DFT results

r²SCAN predicts that tetragonal Cd2MgS3 (space group I-4m2, No. 119) (uniaxial [001] strain of +0.5%) (remark: without LO-TO splitting) has a highest phonon wavenumber at q = 0 (without LO–TO splitting) of 353 cm^-1.